zincblende SiGe, N<sub>Si</sub> center, an ordered alloy, charge 0, spin 1/2, about Td symmetry, nucleus: Ge with 1 N at 2.13 Å and 3 Si at 2.44 Å, with the most spin, mean of 4 alike; r²SCAN on HSE06 geometries (remark: the isotropic part lacks core polarization); ⁷³Ge Fermi contact hyperfine interaction: -38.7 MHz; ⁷³Ge anisotropic hf coupling A<sub>aniso</sub> (A∥ = A<sub>iso</sub> + 2A_aniso): -3.40 MHz